compound & symmetry & case & functional & remark & net magnetic moment [μB/atom] \\
\hline
Al₃Co₂Fe₂Si & P4/mmm & uniaxial strain ∥ [001]: +2%, transverse dimensions constant & DFT (PBEsol) & - & 0.11 \\
Au₉MnTi₂ & P4/mmm & - & DFT (PBEsol) & doubtful & 0.63 \\
fluorite AmO₂ & - & +0.75% equibiaxial strain in (001) & PBEsol+SOC & - & 1.55 \\
B₂FeW₂ & P4/mbm & - & WC & - & 0.33 \\
CrF₆Sr₂ & Cmce & - & DFT (PBEsol) & - & 0.44 \\
Fe₈Ge₄Li₃Zn & I4/mmm & - & PBEsol+SOC & - & 0.87 \\
B₂Fe₅Zr & Immm & - & r2SCAN meta-GGA & - & 1.36 \\
CuNpOP & P4/nmm & +2.4% axial strain in the [001] direction & PBEsol+SOC & - & 0.67 \\
Co₃Mo₂Ru₇ & Pm & under +2.25% shear between [100] and [010] & HSE06 hybrid DFT & - & 0.36 \\
S₆SnTaV & P312 & - & DFT-LDA & - & 0.09 \\
Ce2AgAuSn2 & P3m1 & - & PBEsol+SOC & - & 0.32 \\
SmCoSi & P4/nmm & at 3 GPa & PBEsol+SOC & - & 1.97 \\
S₄Te₄Ti₃V & P3m1 & constrained to the VSn₃S₄Te₄ lattice & TPSS & - & 0.10 \\
Cu₃Fe₆Ni₂Pd & P4/mmm & -2.25% equibiaxial strain in (001) & r2SCAN meta-GGA & - & 1.58 \\
NiPt₅Zn₄ & P4/mmm & - & r2SCAN meta-GGA & - & 0.11 \\
AlCo₂Ge & Fm3̄m & - & r2SCAN+SOC & - & 0.33 \\